Computed values

| crystal | space group | system | functional | DOS within ~0.2 eV of EF [states/eV per atom] |
|---|---|---|---|---|
| SrWGaO5 | C2/c, monoclinic | (1 1 0)-oriented surface, 10.3-Å-thick slab | DFT (PBEsol) | 0.270 |